According to r2SCAN, Ca incorporated on the C sublattice in 4H-silicon carbide (at the 2b Wyckoff position with 4 Si nearest neighbours, average distance 1.88 Å) has a nearest-neighbor Ca-Si distance (charge state +1) of 2.42 Å, a displacement of Ca from the lattice site in charge state +1 of 0.94 Å, a nearest-neighbor Ca-C distance (charge state -1) of 2.42 Å, a displacement of Ca from the lattice site in charge state -1 of 0.87 Å, a nearest-neighbor Ca-C distance (charge state -2) of 2.50 Å and a displacement of Ca from the lattice site in charge state -2 of 0.84 Å.